sodium titanium fluoride (Na2TiF6) (space group #163) | DFT (r2SCAN) | magnetization M 0.00 Bohr magnetons per atom
Ca4Au3In (space group Im-3m) | DFT (r2SCAN) | magnetization M 0.00 Bohr magnetons per atom
GdBiThO2 (space group Cmce) | DFT (r2SCAN) | magnetization M 0.00 Bohr magnetons per atom
Eu4IrPt3 (space group Pmm2) | DFT (r2SCAN) | magnetization M 3.35 Bohr magnetons per atom
Zr6Rh2Pt (space group I422) | DFT (r2SCAN) | magnetization M 0.00 Bohr magnetons per atom
NaLu2NF4 (space group C2/c) | DFT (r2SCAN) | magnetization M 0.00 Bohr magnetons per atom
intermetallic Tb2Ir2CuZn (space group #12) | DFT (r2SCAN) (remark: 4f moments left out) | magnetization M 0.00 Bohr magnetons per atom
cesium indium hydride (Cs3InH6) (space group #225) | DFT (r2SCAN) | magnetization M 0.00 Bohr magnetons per atom
strontium zirconium fluoride (SrZrF5) (space group #15) | DFT (r2SCAN) | magnetization M 0.00 Bohr magnetons per atom
manganese oxide (MnO2) (space group #61) | DFT (r2SCAN) | magnetization M 0.00 Bohr magnetons per atom
Ba2GdCu4O8 (space group Cmmm) | DFT (r2SCAN) | magnetization M 0.47 Bohr magnetons per atom
intermetallic Na3Pd4Tl2 (space group #71) | DFT (r2SCAN) | magnetization M 0.00 Bohr magnetons per atom
Al2Se2S (space group #44) | r2SCAN+rVV10 | magnetization M 0.00 Bohr magnetons per atom
rubidium zinc palladium fluoride (Rb2ZnPdF6) (space group #87) | DFT (r2SCAN) | magnetization M 0.00 Bohr magnetons per atom
Sn5GeAs4 (space group #156) | DFT (r2SCAN) | magnetization M 0.00 Bohr magnetons per atom
SrCsPS4 (space group #4) | DFT (PBE) | magnetization M 0.00 Bohr magnetons per atom
MgBa2S2F2 (space group #119) | DFT (r2SCAN) | magnetization M 0.00 Bohr magnetons per atom
CsCu2F7 (space group I4/mmm) | DFT (r2SCAN) | magnetization M 0.00 Bohr magnetons per atom
FeThS3 (space group Cmcm) | DFT (r2SCAN) | magnetization M 0.00 Bohr magnetons per atom
bismuth aluminum oxide (BiAlO3) (space group #160) | DFT (r2SCAN) | magnetization M 0.00 Bohr magnetons per atom
intermetallic CaPt2Al3 (space group #191) | DFT (PBE) | magnetization M 0.00 Bohr magnetons per atom
SrLaMnO4 (space group I4mm) | DFT (r2SCAN) (remark: the magnetic order is undecided) | magnetization M 0.57 Bohr magnetons per atom
TaLiTeO6 (space group #146) | DFT (r2SCAN) | magnetization M 0.00 Bohr magnetons per atom
cesium gold sulfide (Cs4Au6S5) (space group #157) | r2SCAN+rVV10 | magnetization M 0.00 Bohr magnetons per atom